At the r2SCAN meta-GGA level, intermetallic TiV₅Pt₂ (P4̄m2) shows a 3d orbital population per Ti atom (occupied states) of 3.0, a titanium 3d band centre (filled states only, Fermi level at zero) of -2.07 eV, a 3d orbital population per V atom (occupied states) of 3.9, a vanadium 3d band centre (filled states only, Fermi level at zero) of -1.83 eV, a 5d orbital population per Pt atom (occupied states) of 8.7 and a platinum 5d band centre (filled states only, Fermi level at zero) of -4.85 eV.

At the r2SCAN meta-GGA level, Al₃Cu₂NiHf₂Y (Amm2) shows a Drude plasma energy ħΩ_p of 3.18 eV, a root-mean-square Fermi velocity of 3.37 ×10⁵ m/s, a resistivity–mean free path product (ρλ) of 17.4 ×10⁻¹⁶ Ω m², an ω_p,min of 2.81 eV, a largest principal value of ω_p of 3.66 eV and a ρ × λ (best axis) of 13.1 ×10⁻¹⁶ Ω m².

According to r2SCAN meta-GGA, Y₆As₃P₂Te (C2/m) has an elastic tensor component C44 of 80.9 GPa, an elastic tensor component C55 of 49.9 GPa, an elastic tensor component C66 of 46.0 GPa, an elastic tensor component C15 of 16.8 GPa, an elastic tensor component C25 of -8.4 GPa and an elastic tensor component C35 of -7.3 GPa.

According to r2SCAN meta-GGA, Sc3S2 (R-3c) has a R(450 nm) of 37 %, a R(550 nm) of 40 %, a R(633 nm) of 46 % and a R(650 nm) of 49 %.

At the r2SCAN meta-GGA level, CaIn₂F₈ (calcium indium fluoride) (C2/m) shows an electron mass 15° off the ab-plane normal of 0.70 m_0 and an electron mass transverse to that direction of 0.55 m_0.

According to r2SCAN meta-GGA, intermetallic HfPd₆Cu₂ (C2/m) has a volume-normalised absorption cross-section of a small spherical particle in water over 400–700 nm of 15 μm²/μm³ and a volume-normalised absorption cross-section of a small spherical particle in water over 700–1350 nm of 4.1 μm²/μm³.

According to r2SCAN shifted to the HSE06 gap, Rb₂HfW₃O₁₂ (rubidium hafnium tungsten oxide) (R3̄m) has an optical absorption edge at 1 μm⁻¹ (direct transitions only) of 4.14 eV, a theoretical absorption onset relative to the band gap of 0.17 eV, an optical absorption edge at 10 μm⁻¹ (direct transitions only) of 4.66 eV, an α_dir(589 nm) of 0.00 per μm and a maximum theoretical PV efficiency for a 0.5-micrometer-thick absorber (direct absorption only) of 0.0 %.

At the r2SCAN meta-GGA level, Pt5Au3 (Pmmm) shows a cell volume per atom of 16.1 A^3/atom.

According to r2SCAN meta-GGA, Y₃ZnS₂ (yttrium zinc sulfide) (Immm) has a ΔE_f of -1.62 eV atom⁻¹.

According to r2SCAN meta-GGA, intermetallic TmFe₆Ga₆ (Immm) has a Tm 5d contribution to N(E_F) in states per eV per Tm atom of 0.36, a Fe 3d contribution to N(E_F) in states per eV per Fe atom of 0.47, a Ga 4s contribution to N(E_F) in states per eV per Ga atom of 0.024 and a Ga 4p contribution to N(E_F) in states per eV per Ga atom of 0.26.

At the r2SCAN meta-GGA level, VMn2Ir (Fm-3m) shows a mean Bader atomic volume of vanadium of 11.0 Å³, a mean Bader atomic volume of manganese of 11.3 Å³ and a mean Bader atomic volume of iridium of 21.5 Å³.

At the HSE06 hybrid DFT level, Eu(H2PO4)2 (P1) shows a theoretical lowest direct bandgap of 3.10 eV.

According to r2SCAN+rVV10, CeCu₂Se₃ (cerium copper selenide) (P2₁/m) has a 5d orbital population per Ce atom (occupied states) of 2.3, a 4f orbital population per Ce atom (occupied states) of 1.1, a centroid of the occupied Ce 4f PDOS (E_VBM = 0) of -1.22 eV, a 3d orbital population per Cu atom (occupied states) of 9.7, a centroid of the occupied Cu 3d PDOS (E_VBM = 0) of -2.54 eV and a 4p orbital population per Se atom (occupied states) of 4.6.

According to r2SCAN+U, KAgPu₂Cl₈ (potassium silver plutonium chloride) (P2/m) has a mean net atomic charge of K from Bader analysis of 0.87 e, a mean net atomic charge of Ag from Bader analysis of 0.66 e, a mean net atomic charge of Pu from Bader analysis of 2.07 e and a mean net atomic charge of Cl from Bader analysis of -0.71 e.

According to r2SCAN meta-GGA, ordered AlSb₀.₁₂₅As₀.₈₇₅ (F4̄3m) has a band-gap shift per unit pressure of -20.7 meV/GPa, a theoretical V(dE_g/dV) of 1.49 eV and a bulk modulus (K) of 72.3 GPa.

According to r2SCAN meta-GGA, intermetallic Sc₂Ni₃Pt₃ (Pmmm) has a cell volume per atom of 14.2 A^3/atom.

According to r2SCAN+rVV10, C14H8N6Ni2 (C2/c) has an in-plane hole effective mass of 40 m_0, a valence-band density-of-states effective mass of 13 m_0, an effective density of states in the valence band at 300 K of 1.1e+21 cm^-3, a valence-band separation E_v1 − E_v2 within the VBM spin channel of 0.00 eV and an absolute energy difference between the majority- and minority-spin VBMs of 0.08 eV.

At the r2SCAN+rVV10 level, 121Sb Mössbauer spectroscopy of CsCd₄Sb₃ (cesium cadmium antimonide) (P4/mmm) shows an average isomer shift relative to InSb of -0.10 mm/s.

At the r2SCAN+rVV10 level, Fe₂NbTe₃ (iron niobium telluride) (P2₁/m) shows a modulus of the Nb atomic spin moment with SO coupling of 0.54 μB and a net μ_spin (SOC) of 4.75 μB per formula unit.

At the r2SCAN meta-GGA level, intermetallic NbFeIr₂ (P4/mmm) shows a closest Fe–Ir contact distance of 2.71 Å and a closest Nb–Ir contact distance of 2.71 Å.

According to r2SCAN meta-GGA, Rb3PuF6 (P21/c) has a net magnetic moment μ of 0.50 μB per atom.

According to r2SCAN+rVV10, Zr₂VTe₆ (zirconium vanadium telluride) (C2/m) has a modulus of the V atomic spin moment with SO coupling of 1.87 μB.

According to r2SCAN meta-GGA, TlCdO₅As (C2/c) has a m_h* at 6° from [101] of 1.5 m_0, a hole eff. mass (b direction) of 1.5 m_0 and a m_h* at 6° from [101̄] of 4.1 m_0.

According to r2SCAN meta-GGA, Ba₇GeB₆O₁₈ (R3̄) has an elastic tensor component C15 of 0.9 GPa.

According to r2SCAN+rVV10 shifted to the HSE06 gap, TlSrO2Br (P21/m) has a RI (long-wavelength limit) of 1.87, an electronic dielectric constant of 3.49, a refractive index n (λ = 589 nm) of 1.92, a zero-frequency electronic birefringence Δn(0) of 0.157, a 589 nm birefringence of 0.170 and an Abbe number V_d of 21.

At the r2SCAN+rVV10 level, SnSb₆Te₁₀ (R3̄m) shows a band-gap shift per unit pressure of -119 meV/GPa, a theoretical V(dE_g/dV) of 3.61 eV, a theoretical logarithmic volume derivative of the minimum direct bandgap of 3.61 eV and a bulk modulus (K) of 30.3 GPa.

According to r2SCAN meta-GGA, Zr₂Ni₂P₃ (zirconium nickel phosphide) (C2/m) has an unscreened free-electron (Drude) plasma energy of 2.60 eV, a minimum unscreened plasma energy over polarizations of 2.54 eV, an energy of the lowest plasmon mode of 19.63 eV, a solar-weighted absorptance of an optically thick sample of 47 %, a visible light transmission (VLT) through a 10 nm film of 27 % and a spectral extent of optical hyperbolicity of 0.00 eV.

According to r2SCAN meta-GGA, La₆N₅S (C2/m) has an elastic tensor component C46 of 7.1 GPa.

At the r2SCAN meta-GGA level, Sc5Fe (C2/m) shows a net magnetic moment μ of 0.00 μB per atom.

At the r2SCAN meta-GGA level, KSrZn₂F₈ (potassium strontium zinc fluoride) (I4̄) shows a cell volume per atom of 15.1 A^3/atom.

According to r2SCAN meta-GGA, SrGaO₄B (Pbam) has a principal component of the electric field gradient at the gallium site of -3.87 ×10²¹ V/m², a Ga quadrupolar asymmetry parameter η_Q of 0.48, a magnitude of C_Q(Ga) of 16.0 MHz and a highest NQR transition frequency for Ga of 8.31 MHz.

At the r2SCAN meta-GGA level, intermetallic LaMg₆Ag₄ (P6̄m2) shows a spectral extent of optical hyperbolicity of 0.00 eV and a mean imaginary part of the interband dielectric function from 800 to 2500 nm of 42.